Simulation summary

W(CO)6 adsorbed on the hydroxylated (-111) surface of monoclinic HfO2 carrying 2.3 terminal OH, 2.3 bridging OH and 2.3 H2O per nm², coverage 0.76 × 10¹⁴ cm⁻², molecular state | RPBE-D3//r2SCAN+rVV10 (remark: not checked against measurements) | binding energy to the surface (negative if bound): -0.50 eV
migration of the Ir self-interstitial along the Σ5 (310)[001] STGB in CsCl-type IrAl | RPBE (remark: not checked against measurements) | ΔE_seg (reference: same defect in bulk IrAl, negative = segregation favored): -6.89 eV
bare NiAl(110), surface Al atom (bonded to 6 Ni and 4 Al, and to F of the adsorbate; 0.1 Å above the adsorbate-free surface's top heavy atom) beside reacted WF6 (split into F5W (on Al and Ni) and F (on Al)), coverage 1.08 per nm² | RPBE ΔSCF on r2SCAN+rVV10 geometries (remark: its lab check passed, but had no case like this; its calibration, in a metal, may not carry over; other products may be lower) | BE(Al 2p3/2) relative to the Fermi edge with single-line experimental calibration: 72.88 eV
amorphous InGaZnO4 of low density (5.24 g/cm³), Ga atom (neighbours O at 1.80, 1.85, 1.86 and 1.87 Å; nearest metal Zn at 2.98 Å; 2.5 Å from the defect) at interstitial H (charge +1; as a hydroxyl; nearest metals Ga at 2.4 Å, Ga at 2.5 Å, Zn at 2.9 Å, Zn at 3.1 Å and Ga at 3.2 Å) | r2SCAN meta-GGA (remark: not checked against measurements; a learned potential made the glass; without the cell's charged background, about 0.2 eV higher per unit of positive charge; with the core hole its sign may differ) | Ga 1s binding energy shift in the initial-state approximation, relative to the Ga mean in the pristine film: 0.04 eV | Ga 1s binding energy shift in the initial-state approximation, relative to the same atom without the defect: 0.44 eV
vacancy on an O site in a stack of amorphous HfO2 with Ti3AlC(001) electrodes on both sides, in a-HfO2, 7.0 Å from the outermost atomic plane of the electrode at interface 1, coordinated by 4 Hf, 7.2×10¹³ cm⁻² | r2SCAN meta-GGA (remark: one site in one model; the oxide holds a little charge at the Fermi level) | charge state q(E_F = E_F,electrode): 0.00 e
amorphous oxide with a metal composition of In:Ga:Zn = 2:1:2, Ga atom (with a share of the trapped electrons; neighbours O at 1.90, 1.94 and 1.97 Å; nearest metal In at 2.75 Å; 1.58 Å from the defect) at an O vacancy (charge 0; the missing O was bonded to 3 In and 1 Ga; nearest metals Ga at 1.6 Å, In at 1.9 Å, In at 2.4 Å, In at 2.4 Å and Ga at 3.5 Å) | r2SCAN meta-GGA (remark: a learned potential made the glass) | number of s electrons gained within the atom's sphere on introducing the defect: 0.11
the reaction RuO3* → RuO2* + O* on Ru(0001) precovered with 15.7 Si per nm², 1.02 nm² cell | r2SCAN+rVV10//rev-vdW-DF2 (remark: this method puts whole depositions too far uphill; the surface itself rearranges; an adsorbed state may be short-lived; the layer is metastable) | ΔE_rxn (species adsorbed separately): -1.05 eV
amorphous MgSiO3 network, reaction Si-O + NH3 → Si-NH2 + H-O of one molecule with one Si-O bond, attack at the Si of one SiO4 unit, 1.63 Å bond taken as typical, leaving O shared by 2 Si with a bridging angle of 125° | PBE0-D3(BJ) on r2SCAN+rVV10 geometries (remark: the same calculation in r2SCAN+rVV10 missed its lab check on reaction energies; a learned potential made the glass; other bonds change too; the search is unsure in glasses with a metal) | reaction energy ΔE referenced to the isolated molecule and the bare glass, negative if favorable: 1.62 eV
aqueous-phase Si-N cleavage by HF + H3PO4 in Si(NH2)3-NHSiH3 (SiN cluster model), associative reaction path, 1 M etchant as a preformed complex, 3 added explicit waters | ωB97M-V/SMD//B3LYP-D4 (remark: this method missed its lab check; the vibrations don't confirm a saddle) | first transition-state free energy referenced to the reactants at infinite separation (silicon–fluorine bond formation, 25 °C): 5.8 kJ/mol
SiH2Cl2 on bare beta-Ga2O3(010), coverage 0.73 × 10¹⁴ cm⁻², molecular state | r2SCAN+rVV10 (remark: the surface is metastable, as it has a lower form; at best metastable, as a reacted form is lower in r2SCAN+rVV10) | minimum Cl-Ga distance between adsorbate Cl and surface Ga: 2.25 Å | minimum Si-O distance between adsorbate Si and surface O: 1.66 Å | largest change in Si-Cl bond length on adsorption: 0.355 Å | largest change in Si-H bond length on adsorption: -0.012 Å
the reaction CCHCHC* → 2 CHC* on Ni(111) | optB88-vdW//rev-vdW-DF2 (remark: the same calculation in rev-vdW-DF2 missed its lab check) | activation energy from the adsorbed reactant: 1.45 eV
short-circuited Zr/wz-GaN/Zr heterostructure with all layers (0001)-oriented, 8 cation planes thick, hcp Zr strained to fit the film, single domain | LDA on r2SCAN+rVV10 geometries (remark: not checked against measurements; an electrode reconstructed; an interface reacted) | out-of-plane electric field in the film (negative when opposite to the polarization): 6.5 MV/cm
gaseous Mo(tBu)F5, name: (tert-butyl)pentafluoromolybdenum | binary-encounter-Bethe (BEB) theory on Hartree-Fock orbitals with an ωB97M-V threshold (remark: not checked against measurements; Hartree-Fock's electronic state may differ from DFT's) | electron-impact total ionization cross section (TICS) at 100 eV: 17.2 Å² | electron-impact total ionization cross section (TICS) at 200 eV: 15.2 Å² | electron-impact total ionization cross section (TICS) at 500 eV: 9.71 Å² | electron-impact total ionization cross section (TICS) at 1000 eV: 6.10 Å²
Σ7 (41-50)[0001] symmetric tilt grain boundary in hcp Zr | RPBE (remark: the same calculation in r2SCAN missed its lab check; a lower structure may exist; may depend on the cell's size; the boundary is a wide layer) | grain-boundary energy, γ_GB: 0.518 J m⁻²
polar o-phase (Pca21) Hf0.5Zr0.5O2 (001) film with 12 layers of metal ions and vacuum on both sides, c-axis polarization, alternating hafnium and zirconium planes, uptake of 1 OH⁻ per 26 Å² on the positive face and as many H⁺ on the negative face | one-shot HSE06 on r2SCAN+rVV10 orbitals and geometries (remark: this method missed its lab check; sensitive to the arrangement of H; the k-mesh can miss a band edge) | ionisation potential from the bulk valence band maximum at the positively polarised face: 7.79 eV | E_vac − E_VBM(bulk) at the negative polar surface: 7.17 eV
β-Si3N4, point defect Mg_Si, charge 0, Cs symmetry, local vibrational mode: the highest of 6, mostly of atoms other than the defect's Mg | r2SCAN meta-GGA (remark: a nearby empty level may soften the modes too much; may lie within the host's longitudinal optical band) | harmonic frequency: 1170 cm⁻¹
gas-phase reaction IrCp(CO)2 → Ir(CO)2 + Cp | PBE0-D3(BJ) (remark: not checked against measurements; spin-orbit coupling is treated only roughly) | Δ_rH(298 K): 394.8 kJ/mol | ΔrS at 298 K, 1 bar: 187 J/(mol K)
gas-phase reaction LaF3 → LaF2 + F | ωB97M-V//PBE0-D3(BJ) (remark: not checked against measurements) | bond dissociation energy at 298 K (as an enthalpy): 655.9 kJ/mol | free energy change ΔG for the reaction at 298 K, 1 bar: 617 kJ/mol | free energy change ΔG for the reaction at 500 K, 1 bar: 590 kJ/mol | free energy change ΔG for the reaction at 700 K, 1 bar: 563 kJ/mol
amorphous oxide with a metal composition of In:Ga:Zn = 5:1:6, O atom (bonded to 1 Ga and 2 Zn at 1.85 to 1.99 Å), no defects, quench #2 | LAK on r2SCAN geometries (remark: such values missed their lab check; a learned potential made the glass; the sign means little, as η is near 1) | ¹⁷O NMR quadrupolar coupling parameter C_Q: 2.14 MHz
isolated slab with 6 metal-atom layers built from bulk P21/c Hf0.5Zr0.5O2 in the (-111) orientation, Hf and Zr in alternate planes, bare, doped with 1 Sr for Hf and 1 O vacancy per 44 Å² cell, dopants in the outermost cation layer | PBEsol on r2SCAN+rVV10 geometries (remark: the same calculation in r2SCAN+rVV10 missed its lab check) | segregation energy from the film's middle (negative if favorable): -2.426 eV per Sr
intermetallic KNa2 (P6_3/mmc), after r2SCAN structural relaxation | PBEsol + Boltzmann transport with a constant mean free path (remark: the same calculation in r2SCAN missed its lab check; a lower, magnetic state may exist) | 295 K ordinary Hall coeff. (low field, B along a, − for electrons, + for holes): -4.09 ×10⁻¹⁰ m³/C | low-field ordinary Hall coefficient R_H at 295 K for B ∥ c: -2.31 ×10⁻¹⁰ m³/C | orientation-averaged normal Hall coefficient at 295 K (low field, negative for n-type conduction): -3.50 ×10⁻¹⁰ m³/C
wurtzite AlN co-doped with Ca (33.3% of cation sites) and V (16.7% of cation sites), zero external stress, random alloy modelled by one Al24Ca16V8N48 SQS, no domain walls | DFT (PBEsol) (remark: not checked against measurements) | piezoelectric constant e33: 0.84 C/m2 | piezoelectric constant e31: -0.70 C/m2 | piezoelectric constant e15: -0.43 C/m2 | piezoelectric modulus e31,f of a laterally clamped film: -1.10 C/m2
gaseous MoOCl(OiPr), name: chloro(isopropoxo)oxomolybdenum | ωB97X-D3(BJ) | zero-point vibrational energy: 2.800 eV
amorphous oxide with a metal composition of In:Ga:Zn = 4:1:1, O atom (bonded to 1 In, 1 Ga and 2 Zn at 1.93 to 2.13 Å), no defects, quench #4 | HSE06 on r2SCAN geometries (remark: such values missed their lab check; a learned potential made the glass) | ¹⁷O NMR quadrupolar coupling parameter C_Q: 2.37 MHz
non-crystalline In-Zn oxide of metal composition In:Zn = 1:3, O atom (bonded to 1 In and 3 Zn; 3.15 Å from the defect) at interstitial H (charge -1; as H on metal; nearest metals Zn at 1.7 Å, Zn at 1.7 Å, In at 2.6 Å, Zn at 2.8 Å and Zn at 3.0 Å) | HSE06 on r2SCAN geometries (remark: such values missed their lab check; a learned potential made the glass; usually not the lowest form at this charge; includes a lasting rearrangement of the glass) | ¹⁷O NMR quadrupolar coupling parameter C_Q: -2.08 MHz
elementary step *AlH(Me-amd) → *AlH + *Me-amd on Ir(111), Me-amd: N,N'-dimethylacetamidinate | harmonic transition-state theory on r2SCAN+rVV10//rev-vdW-DF2 (remark: the same calculation in rev-vdW-DF2 missed its lab check on barriers; a bond is so stretched that an adsorbate may be little more than its pieces) | log10 of the forward rate coefficient in s⁻¹ at 200 °C: 2.5 | log10 of the forward rate coefficient in s⁻¹ at 300 °C: 3.8 | log10 of the forward rate coefficient in s⁻¹ at 400 °C: 4.7
theta-Al2O3, point defect Va_O, charge +1, spin 1/2, on the O site with 3 Al at a mean 1.83 Å, about Cs symmetry, nucleus: O with 3 Al at 1.76 to 1.84 Å, 3.42 Å from the atom with the most spin, mean of 2 alike | r2SCAN on HSE06 geometries (remark: this charge is never the stable one; in a test radical the isotropic part was over 25% off the all-electron value) | Fermi contact hyperfine coupling a_iso of ¹⁷O: -16.9 MHz | oxygen-17 anisotropic hyperfine constant b, defined by A∥ = a + 2b: -3.15 MHz
Si3Ge (P-4m2) containing 1.5×10²¹ Bi atoms/cm³ in place of 12.5% of the Ge atoms, ordered alloy, periodically repeated neutral dopants, lattice constants fixed at the undoped r2SCAN values, no SOC | HSE06 on r2SCAN geometries (remark: not checked against measurements) | dopant scattering strength for electrons 0.20 eV from the band edge at scattering vector 1.14 Å⁻¹, as rms matrix element times cell volume: 130 eV Å³
amorphous SiO2 with 4.1 Si-CH3 per nm², C atom (in CO2; bonded to 2 O, and to C of the surface) of reacted CO2 (turned into C2H3O2 (with CH3 from the slab, on Si)), coverage 0.69 per nm² | r2SCAN on r2SCAN+rVV10 geometries (remark: one small patch, and a learned potential made the glass; other products may be lower) | ground-state q_Bader(C): 1.57 e | atoms-in-molecules (AIM) charge on C with the core vacancy present and its charge counted: 0.44 e | core-hole-induced increase in the adsorbate's Bader electron count (overestimates CT): 0.67
gaseous 1-dimethylamino-2-methyl-2-propanol (Hdmamp), N atom (bonded to 3 C), isolated molecule | r2SCAN+rVV10 | shortest N–C bond length: 1.45 Å | maximum bond distance r_max(N–C): 1.47 Å
WSi2 (tungsten silicide) (I4/mmm), mode I cleavage on (103), C11b, W–Si/W–Si cleavage, interplanar distance 2.00 Å at the cut | r2SCAN meta-GGA | normal traction T_n at rigid opening δ = 0.15 Å: 25.6 GPa | normal traction T_n at rigid opening δ = 0.3 Å: 40.3 GPa | normal traction T_n at rigid opening δ = 0.45 Å: 46.7 GPa | normal traction T_n at rigid opening δ = 0.52 Å: 47.4 GPa | normal traction T_n at rigid opening δ = 0.6 Å: 46.6 GPa | normal traction T_n at rigid opening δ = 0.8 Å: 40.4 GPa
InSb (indium antimonide) (F-43m), intrinsic stacking fault (ISF) on (111) | LDA on r2SCAN geometries | fault energy per unit area: 37.4 mJ/m²